DFT results

formula & symmetry & system & theory & surface energy σ [J/m²] \\
\hline
In$_6$Li$_2$Na & Immm & (110) facet & r²SCAN & 0.5 \\